First-principles data

Within DFT-r2SCAN, the Ti-Ni-Pd compound Ti2NiPd6 (Fmmm, no. 69) is found to have a bulk modulus of 178 GPa.
calcium cobalt silver nitride (Ca2CoAgN) (P4/mmm, no. 123) was studied in DFT-r2SCAN, where its bulk modulus equals 75 GPa.
Ca2In5Sn (Pbam) was studied in DFT-r2SCAN, where its bulk modulus equals 44 GPa.
IrPd3Ga4 (R3) was studied in DFT-r2SCAN, where its bulk modulus equals 167 GPa.